First-principles data

Q: What does DFT-r2SCAN give for Ho3Ni6Ga2 (Im-3m, No. 229)?
A: The E_f is -0.57 eV/atom.